We ran DFT (PBEsol) on ZrCrCN (P4/mmm, no. 123) (with the lattice vectors of VZrCN) and found that its density of states within about 0.2 eV of the Fermi energy is 0.562 states/eV per atom, its Fermi velocity averaged over the Fermi surface is 3.377 10⁵ m/s, its spin polarization around the Fermi energy is 57.13 % and its largest on-site spin moment is 2.275 μB. When PbFe₂BaO₆ (P4/mmm, no. 123) ((001) in-plane biaxial strain of -0.8%) is calculated with RPBE (remark: doubtful), the density of states within about 0.2 eV of the Fermi energy is 0.231 states/eV per atom and the spin polarization around the Fermi energy is -13.17 %. When Ag₃Sb (Pm-3m, no. 221) is calculated with DFT (PBEsol), the density of states within about 0.2 eV of the Fermi energy is 0.294 states/eV per atom. We ran DFT (PBEsol) on Ti₂NbHfSi₄ (Pmmm, no. 47) ((100) in-plane biaxial strain of +1.5%) and found that its density of states within about 0.2 eV of the Fermi energy is 0.563 states/eV per atom, its energy relative to the unstrained structure is 3.947 meV atom⁻¹ and its mean in-plane stress (negative in compression) is 2.957 GPa. When SiTeH2 (P4/mmm) is calculated with rev-vdW-DF2, the density of states within about 0.2 eV of the Fermi energy is 0.327 states/eV per atom. We ran RPBE on MoTiN₂ (P-3m1, no. 164) and found that its density of states within about 0.2 eV of the Fermi energy is 0.310 states/eV per atom, its Fermi velocity averaged over the Fermi surface is 3.535 10⁵ m/s, its Hill shear modulus is 203.3 GPa, its E_VRH is 495.4 GPa, its elastic modulus C11 is 499.4 GPa and its elastic modulus C12 is 164.2 GPa. When ordered Si₀.₅Ge₀.₅ (P6₃/mmc, no. 194) is calculated with optB88-vdW (remark: doubtful), the density of states within about 0.2 eV of the Fermi energy is 0.359 states/eV per atom. We ran DFT (PBEsol) on PdPt₃Si₄ (Pm, no. 6) (under biaxial strain of +3.6% in the (100) plane, other dimensions fixed) and found that its density of states within about 0.2 eV of the Fermi energy is 0.270 states/eV per atom, its energy relative to the unstrained structure is 45.95 meV atom⁻¹ and its mean in-plane stress (negative in compression) is 12.50 GPa. We ran DFT (PBE) on antiperovskite PdFe₃N and found that its density of states within about 0.2 eV of the Fermi energy is 0.841 states/eV per atom, its spin polarization around the Fermi energy is -68.69 % and its largest on-site spin moment is 2.613 μB. We ran DFT-LDA on Ti2NbAl5 (Pmm2) (-1% biaxial strain in the (100) plane) and found that its density of states within about 0.2 eV of the Fermi energy is 0.491 states/eV per atom. We ran DFT (PBEsol) on ordered Sn₀.₁Ge₀.₉ (R3m, no. 160) (under uniaxial strain of -3.6% in the [1-100] direction, other dimensions fixed) (remark: doubtful: the k-mesh, or the interpolation on it, may be too coarse) and found that its density of states within about 0.2 eV of the Fermi energy is 0.056 states/eV per atom. When carborundum (SiC) (P6₃/mmc, no. 194) is calculated with DFT (PBEsol), the density of states within about 0.2 eV of the Fermi energy is 0.116 states/eV per atom and the energy difference ΔE with respect to the zincblende phase is 711.2 meV atom⁻¹. When a nanosheet of Sn₃NbS₈ is calculated with DFT-LDA, the density of states within about 0.2 eV of the Fermi energy is 0.352 states/eV per atom. When Ni₃Pd (Fm-3m, no. 225) is calculated with DFT (PBEsol), the density of states within about 0.2 eV of the Fermi energy is 1.625 states/eV per atom, the Fermi velocity averaged over the Fermi surface is 2.330 10⁵ m/s, the spin polarization around the Fermi energy is -67.01 % and the largest on-site spin moment is 0.691 μB. We ran DFT (PBE) on zirconium disilicide (ZrSi₂) (Fddd, no. 70) and found that its density of states within about 0.2 eV of the Fermi energy is 0.334 states/eV per atom, its Hill shear modulus is 98.44 GPa, its E_VRH is 236.2 GPa, its relative energy vs. the Cmcm polymorph is 98.39 meV atom⁻¹, its ν (Hill average) is 0.200 and its v_L (polycrystal) is 7.317 km/s. Measurements on ZrSi2 (Cmcm) find a Poisson's ratio of 0.22. Measurements on ZrSi2 (orthorhombic, Cmcm) find a Young's modulus of 234.8 GPa. We ran rev-vdW-DF2 on Cu₂AgSb (F-43m, no. 216) and found that its density of states within about 0.2 eV of the Fermi energy is 0.341 states/eV per atom and its Fermi velocity averaged over the Fermi surface is 6.431 10⁵ m/s. When NiCo₂Fe₃ (P4/mmm, no. 123) is calculated with DFT (PBE), the density of states within about 0.2 eV of the Fermi energy is 1.027 states/eV per atom, the spin polarization around the Fermi energy is -73.05 % and the largest on-site spin moment is 2.762 μB. When FeCoLa₂O₆ (P4/mmm, no. 123) is calculated with vdW-DF-cx, the density of states within about 0.2 eV of the Fermi energy is 0.565 states/eV per atom, the spin polarization around the Fermi energy is -68.34 % and the largest on-site spin moment is 2.726 μB. When β-SrSi2 (I41/amd) (+1.2% uniaxial strain along [001]) is calculated with r2SCAN meta-GGA, the density of states within about 0.2 eV of the Fermi energy is 0.285 states/eV per atom, the energy relative to the unstrained structure is 1.382 meV atom⁻¹ and the uniaxial tensile stress (negative in compression) is 1.689 GPa. When Zr₂Si₃C₂Ge₃ (R3m, no. 160) is calculated with DFT (PBE), the density of states within about 0.2 eV of the Fermi energy is 0.607 states/eV per atom. We ran DFT (PBEsol) on PbSi2CGe2 (Imm2) and found that its density of states within about 0.2 eV of the Fermi energy is 0.035 states/eV per atom. When CdNaO2 (P4/mmm) is calculated with r2SCAN meta-GGA, the density of states within about 0.2 eV of the Fermi energy is 0.947 states/eV per atom and the Fermi velocity averaged over the Fermi surface is 1.989 10⁵ m/s. We ran DFT (PBEsol) on Zr₂Cu (C2/m, no. 12) and found that its density of states within about 0.2 eV of the Fermi energy is 0.996 states/eV per atom. When HfTiPtSe6 (P3m1) is calculated with AM05, the density of states within about 0.2 eV of the Fermi energy is 0.232 states/eV per atom. We ran r2SCAN meta-GGA on technetium(VI) oxide (TcO₃) (Pm-3m, no. 221) (remark: doubtful) and found that its density of states within about 0.2 eV of the Fermi energy is 0.244 states/eV per atom. We ran DFT-LDA on BiSe₃ (P4/mmm, no. 123) (with the lattice vectors of AuSe₃) and found that its density of states within about 0.2 eV of the Fermi energy is 0.475 states/eV per atom. When AlCoRuNb (P4mm, no. 99) (+1% uniaxial strain parallel to [001]) is calculated with DFT (PBE), the density of states within about 0.2 eV of the Fermi energy is 0.776 states/eV per atom, the Fermi velocity averaged over the Fermi surface is 2.738 10⁵ m/s, the energy relative to the unstrained structure is 1.274 meV atom⁻¹ and the uniaxial tensile stress (negative in compression) is 2.276 GPa. When VTiO₄ (Cmmm, no. 65) (-1% uniaxial strain parallel to [001]) is calculated with DFT (PBEsol), the density of states within about 0.2 eV of the Fermi energy is 0.456 states/eV per atom, the spin polarization around the Fermi energy is 97.55 % and the largest on-site spin moment is 0.936 μB. We ran DFT-LDA on calcium disilicide (CaSi₂) (Fm-3m, no. 225) and found that its density of states within about 0.2 eV of the Fermi energy is 0.413 states/eV per atom and its Fermi velocity averaged over the Fermi surface is 5.645 10⁵ m/s. When NiPtGe₂ (Pmn2₁, no. 31) is calculated with WC, the density of states within about 0.2 eV of the Fermi energy is 0.345 states/eV per atom. When D022 TiAl3 (I4/mmm) (-0.8% uniaxial strain along [110]) is calculated with DFT-LDA, the density of states within about 0.2 eV of the Fermi energy is 0.418 states/eV per atom, the Fermi velocity averaged over the Fermi surface is 4.703 10⁵ m/s, the energy relative to the unstrained structure is 0.846 meV atom⁻¹ and the uniaxial tensile stress (negative in compression) is -2.334 GPa. When Al₆La (Pm-3m, no. 221) is calculated with DFT (PBEsol) (remark: doubtful: the average over energy may be far from the value at the Fermi level itself, and can even change the other way), the density of states within about 0.2 eV of the Fermi energy is 2.614 states/eV per atom.